At the r2SCAN level, Cu substituting for Ga at the Ga core of an intrinsic (vacancy-type) Frank partial in gallium arsenide (GaAs) (space group F-43m, No. 216) (b = 1/3⟨111⟩, line direction ⟨110⟩, stacking fault on (111), lowest-energy core structure found, one defect per 16.0 Å of dislocation line) shows a shortest interatomic distance to Cu at the core in charge state 0 of 2.34 Å, a Löwdin atomic charge of Cu at the dislocation core (defect charge state 0) of 0.75 e, a separation between the most favourable binding site and the centre of the dislocation core in charge state 0 of 0.4 Å and a percentage excess in Voronoi volume, in the pristine core, at its preferred site in charge state 0 of 9.4 %.